DFT results

α-SiO2(0001) (quartz) with 9.7 geminal Si–OH groups per nm², O atom (in a molecule with no bond to the surface; bonded to H and C; donating an H bond to O) of intact adsorbed acetic acid, at a coverage of 0.70/nm² by r2SCAN+rVV10 -> bonded O–H distance 1.00 angstrom, bonded O–C distance 1.31 angstrom, d(H···O) of the donated H-bond 1.67 angstrom, perpendicular height above the outermost heavy atom of the adsorbate-free substrate 2.3 angstrom
amorphous HfO2 with 6.7 OH groups/nm², surface O atom (bonded to H and 3 Hf; 2.5 Å below the adsorbate-free surface's top heavy atom) beside intact adsorbed SiMe2Cl2, at a coverage of 0.84/nm² by r2SCAN+rVV10 (remark: one small patch, and a learned potential made the glass; at best metastable, as a reacted form is lower; a bond of the surface opens) -> bonded O–H distance 0.96 angstrom, shortest O–Hf bond length 2.10 angstrom, max. O-Hf bond distance 2.37 angstrom